- bare Cu(111), surface Cu atom (bonded to H and 9 Cu; 0.1 Å above the adsorbate-free surface's top heavy atom; one of 3 alike) beside the adsorbed product of the step B2H6 → H* + B2H5* (B2H6 dissociates at its B-H bond), coverage 1.14 per nm²: PBEsol ΔSCF on r²SCAN+rVV10 geometries (remark: its lab check passed, but had no case like this; the product may have lower forms) E_B(Cu 2p3/2) (E_F = 0, calibrated to one experimental line) 932.70 eV, E_B(Cu 2p3/2) − E_B(substrate Cu 2p3/2) -0.11 eV